First-principles data

crystal; symmetry; case; theory; remark; result
(11-20)-oriented CrScO3 surface; #161; on: cation; DFT (r2SCAN); -; adsorption energy of NH3 on a metal or metalloid ion -1.43 eV
(101)-oriented V3CaO8 surface; #12; -; r²SCAN+U; -; adsorption energy of NH3 on a metal or metalloid ion -1.45 eV
(001)-oriented V2HfO6 surface; #12; on: cation, u: V 2.5; r²SCAN+U with 2.5 eV on V; -; adsorption energy of NH3 on a metal or metalloid ion -0.92 eV
Ho2Mn2O7; Fd-3m; (110) surface, on: cation; DFT (r2SCAN); -; adsorption energy of NH3 on a metal or metalloid ion -1.14 eV
(10-10)-oriented TaGa3Sr3Si2O14 surface; #150; -; DFT (r2SCAN); with the NH3 split; adsorption energy of NH3 on a metal or metalloid ion -1.30 eV
(0001)-oriented V4Ti2O9 surface; #165; -; r²SCAN+U; -; adsorption energy of NH3 on a metal or metalloid ion -0.98 eV
Ba2NiWO6; Fm-3m; (111) surface; r²SCAN+U; with the NH3 split; adsorption energy of NH3 on a metal or metalloid ion -0.82 eV
Bi3ScO6; R-3; (11-20) surface; DFT (r2SCAN); with the NH3 split; adsorption energy of NH3 on a metal or metalloid ion -0.22 eV
(110)-oriented SnHf3O8 surface; #1; on: cation; DFT (r2SCAN); with the NH3 split; adsorption energy of NH3 on a metal or metalloid ion -1.77 eV
(110)-oriented pseudobrookite-type Ti2FeO5 surface; -; -; r²SCAN+U; -; adsorption energy of NH3 on a metal or metalloid ion -1.08 eV
(100)-oriented RuCoSrO5 surface; #15; on: cation; DFT (r2SCAN); with the NH3 split; "adsorption energy of NH3 on a metal or metalloid ion -1.31 eV; adsorption energy of H2O on a metal or metalloid ion less that of NH3 0.44 eV"
(01-11)-oriented WSc2Ba3O9 surface; #164; on: cation; DFT (r2SCAN); -; adsorption energy of NH3 on a metal or metalloid ion -1.04 eV